Ba2LaTaO6 [R-3], neutral La-on-Ba antisite, 30-atom cell; HSE06 (remark: doubtful); net spin moment of the cell: 1 μB
SnGe11 [Pmm2], neutral Ge interstitial, 24-atom cell, Ge-rich; PBEsol; formation energy: 2.84 eV
Na2HgF4 [C2/m], (010) surface plane, 6.8 Å slab; BEEF-vdW; ionization potential: 7.01 eV
InAl4BAs6 [P3m1], Zn substitutional on In (Zn_In), substituted fraction x = 1/4; TM (remark: doubtful: the moment doesn't fit the electron count, so bands are partly filled on this k-mesh); net spin moment of the cell: 0.556 μB; largest spin moment on one atom: 0.056 μB
GeBi2Se4 [R-3m], at a (0001) biaxial strain of +0.8%, indices referred to the ordered structure's axes; optB88-vdW; density of states within about 0.4 eV of the Fermi level: 0.460 states/eV per atom
CaZrF6 [Cmme], neutral Ca-on-Zr antisite, 32-atom cell; r2SCAN+D3(BJ) (remark: doubtful: the cell's symmetry or starting geometry may have kept it from a lower structure); largest spin moment on one atom: 0.305 μB
CaNiIn2 [Cmcm]; PBEsol+DMFT; largest lasting moment of a d shell in the paramagnet: 0.044 μB; largest instantaneous moment of a d shell: 0.931 μB; mass enhancement of the quasiparticles: 1.105
cubic KCuF3, neutral H in an interstitial position (H_i), supercell size: 40 atoms, reference: pure elements; PBEsol; formation energy: 2.09 eV
Pb2SeBr2 [R-3m]; HSE06; computed band gap: 2.04 eV
GdCu2Ge2 [I4/mmm], (100) surface plane, 8.1 Å slab; PBEsol; magnetic moment: 1.43 μB/atom
IrCu2Al4 [Cmmm], neutral Ir vacancy (V_Ir), 28-site supercell; r²SCAN; density of states within about 0.4 eV of the Fermi level: 0.223 states/eV per atom
ReSeTe, 2D sheet; r²SCAN; lattice constant a: 6.847 Å; lattice constant b: 7.046 Å; height between the outermost atoms: 3.755 Å